First-principles data

crystal; symmetry; theory; result
monoclinic Ni(OH)3·H2O; No. 7; r²SCAN+U+rVV10; calculated min. direct gap 0.85 eV
cubic potassium sodium sulfide (KNaS); No. 215; HSEsol; formation enthalpy -1.14 eV atom⁻¹
monoclinic sodium copper palladium oxide (NaCuPdO4); No. 10; r2SCAN; O p character at EF 59 %
monoclinic ClISnY2; No. 10; r2SCAN; "density ρ 4.55 g/cm3; energy relative to the most stable decomposition products 36 meV per atom; E_coh 4.35 eV atom⁻¹"